[SOGGA] Hf2ZrCo4Si4 [Immm], neutral H in an interstitial position, 33-atom simulation cell: average DOS within approximately ±0.4 eV of the Fermi level = 0.636 states/eV per atom